LDA on r2SCAN+rVV10 geometries predicts that a substrate-free ZrO2 film 6 cation layers thick, cut parallel to the (-111) plane of the monoclinic P21/c crystal (1 substitutional Ca (Zr site, central layers) and 1 V_O per 44 Å² supercell, clean slab) (remark: not checked against measurements) has an E_sol(Ca) per Ca, rocksalt CaO absorbed, monoclinic ZrO2 expelled of 1.471 eV per Ca and a doping-induced change in vacuum-level offset (absolute value) of 0.08 eV.
r2SCAN on r2SCAN+rVV10 geometries gives a substrate-free HfO2 film 6 cation layers thick, cut parallel to the (001) plane of the monoclinic P21/c crystal (2×1 cell, bare, 1 Ca on Hf sites and 1 O vacancy per 53 Å² cell, dopants in the outermost cation layer) (remark: not checked against measurements) an E_sol(Ca) per Ca, rocksalt CaO absorbed, monoclinic HfO2 expelled of -0.849 eV per Ca and a change in the vacuum level difference across the slab relative to the undoped slab (surface closer to the dopants minus surface farther away) of -0.92 eV.